Simulation summary

| formula | symmetry | system | method | remark | result |
|---|---|---|---|---|---|
| tetragonal BaCr2As2 | I4/mmm | (101)-oriented surface, 7.6 Å thick film | DFT (PBEsol) | not the ground state | workfunction 4.09 eV |
| tetragonal NaMnSb | P4/nmm | (100)-oriented surface, 8.7 Å thick film | DFT (PBEsol) | not the ground state | nearest-neighbor distance averaged over all atoms 2.718 Å; separation of the film's two opposite outermost atomic planes 6.475 Å; minimum atomic pair distance r_min 2.533 Å |
| rhombohedral GaBSb2 | R3m | - | DFT (PBEsol) | - | density of electronic states g(E) within roughly 0.4 eV on either side of the Fermi level 0.087 states/eV per atom |
| HfTiO4 | Pmc21 | neutral Hf interstitial, 24-atom cell | r2SCAN+rVV10 | - | M_tot per cell 0.000 Bohr magnetons; largest atomic spin magnetic moment 0.393 Bohr magnetons |